Simulation summary

| Formula | Symmetry | Functional | Calculated band gap [eV] |
|---|---|---|---|
| Sn3Si5 | No. 25 | HSE06 | 0.40 |